compound, space group, functional, integrated infrared intensity per unit volume over the 770–1250 cm⁻¹ region [km/mol per Å³]
Te6O11Cl2, "Cmcm, no. 63", r²SCAN+rVV10, 0.00